First-principles data

When the etch step *WI + *I → WI2(g) (the W is an adatom, and takes I from the terrace) on W(110) with 3.5 I per nm² on its terrace (1.13 nm² cell) is calculated with r2SCAN+rVV10, the W-I distance at the transition state (a bond that the reaction forms) is 3.23 Å, the W-I distance at the transition state (a bond that the reaction breaks, shortest of 3) is 2.78 Å, the W-I distance at the transition state (a bond that the reaction breaks, longest of 3) is 3.21 Å and the lower bound on the transition state's imaginary frequency is 60 cm-1.